Simulation summary

According to HSE06 hybrid DFT, CoRu3Ni3 [Imm2] has a net magnetization of 0.92 μB per atom.